First-principles data

triclinic K₃Os(SO₂)(CN)₄·H₂O (001) surface in P1̄, outermost layer H (out of NH), subsurface H, O, 2 K, 2 N, O, 2 C, N (out of NH) and S / r2SCAN+rVV10 / surface energy: 0.4 J/m2
Ti8C2N3 in C2/m, (001) surface, ending in half a plane of N over 4 Ti / r2SCAN / surface energy: 2.5 J/m2
orthorhombic ordered Sb₂Se₁.₅S₁.₅ (010) surface in Pmc2₁, outermost layer S, subsurface Sb, S, Se and Sb / r2SCAN+rVV10 / surface energy: 0.4 J/m2
triclinic Nb₂S₉ (11̄0) surface in P1̄, outermost layer S, subsurface S and 2 S / r2SCAN+rVV10 / surface energy: 0.2 J/m2
cubic MgAg₂In (111) surface in Fm3̄m, outermost layer a half-occupied layer of In, subsurface Ag / r2SCAN / surface energy: 1.0 J/m2
hexagonal YbZnIn (112̄4) surface in P6₃/mmc, outermost layer YbZnIn, subsurface YbZnIn / r2SCAN / surface energy: 0.9 J/m2
zinc-blende mercury(II) sulfide (100) surface, outermost layer a half-occupied layer of Hg, subsurface S / r2SCAN+rVV10 / surface energy: 0.3 J/m2
monoclinic CsNb(PO₄)₂ (101) surface in C2/m, outermost layer O, subsurface O and 2 O / r2SCAN / surface energy: 0.6 J/m2
tetragonal Ni₈Ge (100) surface in I4/mmm, outermost layer a half-occupied layer of Ni₂Ge, subsurface 3 Ni / r2SCAN / surface energy: 2.2 J/m2
perovskite-type TmRh₃B (110) surface, outermost layer a half-occupied layer of Rh, subsurface TmRhB / r2SCAN / surface energy: 2.3 J/m2
tetragonal YbMo₂Al₄ (101) surface in I4/mmm, outermost layer 2 Al, subsurface Mo / r2SCAN / surface energy: 1.9 J/m2
rhombohedral In₂(CN₂)₃ (101̄1) surface in R3̄c, outermost layer CN₂, subsurface InN / r2SCAN / surface energy: 0.7 J/m2